a 6-atom Ru cluster on α-cristobalite SiO2(101) with 2.4 OSiMe3 and 2.4 OH per nm², lowest heaped or upright form; r2SCAN+rVV10 (remark: may include a change of the surface itself; an atom lies within the surface); min. d(Ru–Ru), intracluster: 2.23 angstrom; shortest distance to a surface H atom: 2.02 angstrom; net Bader charge of the cluster: 0.17 e; Hirshfeld net spin population N↑ − N↓ of the cluster: 3.7 Bohr magnetons; adhesion energy of the cluster to the support, without cluster relaxation energy (positive = attractive): 2.52 eV